1. cubic Fr2RbAlCl6 (Fm-3m, cubic): r2SCAN+rVV10 shifted to the HSE06 gap energy at which direct absorption first reaches 10 per micrometre 7.27 eV, α_dir(589 nm) 0.00 per μm, maximum theoretical PV efficiency for a 0.5-micrometer-thick absorber (direct absorption only) 0.0 %
2. cubic Rb2UNbO6 (Fm-3m, cubic): r2SCAN+U shifted to the HSE06 gap energy at which direct absorption first reaches 10 per micrometre 4.54 eV, α_dir(589 nm) 0.00 per μm, maximum theoretical PV efficiency for a 0.5-micrometer-thick absorber (direct absorption only) 0.2 %
3. zinc-blende GaN (F-43m): r2SCAN shifted to the HSE06 gap energy at which direct absorption first reaches 10 per micrometre 4.01 eV, α_dir(589 nm) 0.00 per μm, maximum theoretical PV efficiency for a 0.5-micrometer-thick absorber (direct absorption only) 4.3 %
4. BaPa2N4 (Fd-3m): r2SCAN shifted to the HSE06 gap energy at which direct absorption first reaches 10 per micrometre 3.74 eV, α_dir(589 nm) 0.00 per μm, maximum theoretical PV efficiency for a 0.5-micrometer-thick absorber (direct absorption only) 0.7 %
5. cubic K2PrNpO6 (Fm-3m, cubic): r2SCAN shifted to the HSE06 gap energy at which direct absorption first reaches 10 per micrometre 4.14 eV, α_dir(589 nm) 0.00 per μm, maximum theoretical PV efficiency for a 0.5-micrometer-thick absorber (direct absorption only) 0.1 %
6. cubic Fr2AgCmBr6 (Fm-3m, cubic): r2SCAN+rVV10 shifted to the HSE06 gap energy at which direct absorption first reaches 10 per micrometre 5.90 eV, α_dir(589 nm) 0.00 per μm, maximum theoretical PV efficiency for a 0.5-micrometer-thick absorber (direct absorption only) 0.0 %
7. cubic Rb2LiYF6 (Fm-3m, cubic): r2SCAN shifted to the HSE06 gap energy at which direct absorption first reaches 10 per micrometre 10.29 eV, α_dir(589 nm) 0.00 per μm, maximum theoretical PV efficiency for a 0.5-micrometer-thick absorber (direct absorption only) 0.0 %
8. MgPuF6 (Fm-3m): r2SCAN shifted to the HSE06 gap energy at which direct absorption first reaches 10 per micrometre 7.73 eV, α_dir(589 nm) 0.00 per μm, maximum theoretical PV efficiency for a 0.5-micrometer-thick absorber (direct absorption only) 0.1 %